Computed values

With GGA-PBEsol, we obtain for the point defect Va<sub>Nb</sub><sup>0</sup> (site 4 of 4) in TaNb<sub>5</sub>C<sub>6</sub> [P-6, no. 174] (36-atom cell, from the pure elements) a defect formation energy of 6.49 eV.
Calculations on a neutral O interstitial in AlB2-type TaB2 [P6/mmm] (24-atom cell, Ta-rich) with MACE-MPA-0 (machine-learned potential) yield a defect formation energy of 2.56 eV.
With GGA-PBEsol, we obtain for a neutral H interstitial in Hf3N4 [Fd-3m] (28-atom cell, N-rich) a defect formation energy of 0.74 eV.
Calculations on the point defect Va<sub>As</sub><sup>0</sup> (next to 1 Al and 3 Ga) in ordered Ga<sub>0.8</sub>Al<sub>0.2</sub>As<sub>0.4</sub>Sb<sub>0.6</sub> [R3m, no. 160] (30-atom cell, from the pure elements) with GGA-PBE yield a defect formation energy of 2.74 eV.
With PET-OMAD-S (machine-learned potential), we obtain for the point defect Va<sub>N</sub><sup>0</sup> (next to 5 Sc and 1 Y) in YSc<sub>5</sub>N<sub>6</sub> [C2/m, no. 12] (36-atom cell, from the pure elements) a defect formation energy of 3.69 eV.
With r²SCAN, we obtain for the point defect H<sub>i</sub><sup>0</sup> in MnP-type tungsten phosphide [Pnma, no. 62] (32-atom cell, P-rich) (remark: doubtful: it includes the strain energy of another functional's geometry) a defect formation energy of 1.04 eV.
Calculations on the point defect Va<sub>S</sub><sup>0</sup> (site 1 of 2) in K<sub>5</sub>RbS<sub>6</sub> [Amm2, no. 38] (36-atom cell, from the pure elements) with PBE+D3 (remark: doubtful: it includes the strain energy of another functional's geometry) yield a defect formation energy of 1.25 eV.
With MACE-MPA-0 (machine-learned potential), we obtain for the point defect Va<sub>Sb</sub><sup>0</sup> in hexagonal sodium antimonide (24-atom cell, Na-rich) a defect formation energy of 0.51 eV.
Calculations on a neutral Al antisite on the Ti site in orthorhombic Al3Ag3TaTi [Pmm2, No. 25] (32-atom cell, from the pure elements) with r²SCAN (remark: doubtful: it includes the strain energy of another functional's geometry) yield a defect formation energy of -0.19 eV.
Calculations on the point defect Va<sub>Si</sub><sup>0</sup> in epsilon-FeSi-type nickel monosilicide (32-atom cell, Ni-rich) with SevenNet-0 (machine-learned potential) yield a defect formation energy of -1.30 eV.
Calculations on the point defect Va<sub>Pb</sub><sup>0</sup> in Ti<sub>2</sub>CdPb [I4/mmm, no. 139] (32-atom cell, from the pure elements) with GGA-PBE yield a defect formation energy of 1.59 eV.
Calculations on the point defect Va<sub>O</sub><sup>0</sup> (next to 1 Mg and 3 Zn) in ordered Mg<sub>0.5</sub>Zn<sub>0.5</sub>O [P3m1, no. 156] (under +1.5% of biaxial strain in the (0001) plane, 36-atom cell, from the pure elements) with LDA yield a defect formation energy of 4.96 eV.
With vdW-DF-cx, we obtain for the point defect Va<sub>O</sub><sup>0</sup> (site 5 of 6) in MgZn<sub>2</sub>O<sub>3</sub> [P3m1, no. 156] (36-atom cell, from the pure elements) (remark: doubtful: it includes the strain energy of another functional's geometry) a defect formation energy of 4.07 eV.
With revPBE+D3(BJ), we obtain for the point defect Va<sub>S</sub><sup>0</sup> in KAuS [Cmcm, no. 63] (24-atom cell, from the pure elements) (remark: doubtful: it includes the strain energy of another functional's geometry) a defect formation energy of 3.02 eV.
With GGA-PBEsol, we obtain for the point defect Va<sub>S</sub><sup>0</sup> in a sheet of AsSbSTe<sub>2</sub> (under +1.5% of biaxial strain in its plane, 35-atom cell, from the pure elements) a defect formation energy of 1.16 eV.
Calculations on a neutral O vacancy (next to 1 Al and 3 Ga) in monoclinic GaAlO3 [C2/m] (30-atom cell, from the pure elements) with GGA-PBEsol yield a defect formation energy of 5.86 eV.
Calculations on the point defect Va<sub>Te</sub><sup>0</sup> (next to 1 Cd, 2 Mg and 1 Zn) in ordered Mg<sub>0.5</sub>Cd<sub>0.25</sub>Zn<sub>0.25</sub>Te [Cm, no. 8] (32-atom cell, from the pure elements) with PET-OMat-S (machine-learned potential) yield a defect formation energy of 2.87 eV.
Calculations on the point defect Mo<sub>W</sub><sup>0</sup> in a sheet of ordered W<sub>0.5</sub>Mo<sub>0.5</sub>S<sub>2</sub> (36-atom cell, from the pure elements) with GGA-PBE yield a defect formation energy of -0.17 eV.
Calculations on the point defect Va<sub>Nb</sub><sup>0</sup> (site 1 of 3) in ordered Ta<sub>0.25</sub>Nb<sub>0.75</sub>SSe [P3m1, no. 156] (36-atom cell, from the pure elements) with r2SCAN+D3(BJ) yield a defect formation energy of 5.51 eV.
Calculations on the point defect Va<sub>Sc</sub><sup>0</sup> in ScLiSn [F-43m, no. 216] (24-atom cell, from the pure elements) with PET-MAD-S 1.6 (machine-learned potential) yield a defect formation energy of 0.42 eV.
Calculations on the point defect Si<sub>Al</sub><sup>0</sup> in AlNbCSi [R3m, no. 160] (28-atom cell, from the pure elements) with vdW-DF-cx (remark: doubtful: it includes the strain energy of another functional's geometry) yield a defect formation energy of 0.41 eV.
With GGA-PBE, we obtain for the point defect H<sub>i</sub><sup>0</sup> in AgO (silver(II) oxide) [P4<sub>2</sub>/mmc, no. 131] (32-atom cell, O-rich) a defect formation energy of -0.42 eV.
With PET-OMat-S (machine-learned potential), we obtain for the point defect Va<sub>Zr</sub><sup>0</sup> in HfGeZr<sub>2</sub>S<sub>8</sub> [P-42m, no. 111] (24-atom cell, from the pure elements) a defect formation energy of 7.25 eV.
Calculations on a neutral O vacancy (site 4 of 4) in LaYNb2O8 [C2] (24-atom cell, from the pure elements) with SevenNet-0 (machine-learned potential) yield a defect formation energy of 6.00 eV.
Calculations on the point defect Li<sub>Ag</sub><sup>0</sup> (next to 1 Bi, 3 In and 10 Li) in Li<sub>4</sub>Ag<sub>2</sub>InBi [R3m, no. 160] (32-atom cell, from the pure elements) with r²SCAN (remark: doubtful: it includes the strain energy of another functional's geometry) yield a defect formation energy of -0.06 eV.
With BLYP, we obtain for a neutral H interstitial in Ge5SiN8 [Pm] (28-atom cell, from the pure elements) (remark: doubtful: it includes the strain energy of another functional's geometry) a defect formation energy of 2.38 eV.
With MACE-MPA-0 (machine-learned potential), we obtain for a neutral Ti vacancy in TiPtSi [Pnma] (24-atom cell, from the pure elements) a defect formation energy of 2.84 eV.
Calculations on the point defect Ga<sub>S</sub><sup>0</sup> in ordered GaSe<sub>0.75</sub>S<sub>0.25</sub> [P3m1, no. 156] (32-atom cell, from the pure elements) with PBE+D3(BJ) yield a defect formation energy of 3.19 eV.
Calculations on the point defect Va<sub>Mg</sub><sup>0</sup> in orthorhombic lithium magnesium nitride (24-atom cell, from the pure elements) with PBEsol+D3(BJ) (remark: doubtful: it includes the strain energy of another functional's geometry) yield a defect formation energy of 4.36 eV.
With PET-OMAD-S (machine-learned potential), we obtain for the point defect Va<sub>Mo</sub><sup>0</sup> in TaMoSe<sub>4</sub> [P-6m2, no. 187] (24-atom cell, from the pure elements) (remark: doubtful: it includes the strain energy of another functional's geometry) a defect formation energy of 5.08 eV.
Calculations on the point defect Pd<sub>i</sub><sup>0</sup> in PtPdSi<sub>2</sub> [P2<sub>1</sub>/m, no. 11] (under -3% of biaxial strain in the (010) plane (on the ordered crystal's own axes), 32-atom cell, from the pure elements) with GGA-PBEsol yield a defect formation energy of 1.87 eV.
With GGA-PBEsol, we obtain for the point defect C<sub>i</sub><sup>0</sup> in tr3-calcium disilicide (under -1.2% of biaxial strain in the (0001) plane, 48-atom cell, Si-rich) a defect formation energy of 2.35 eV.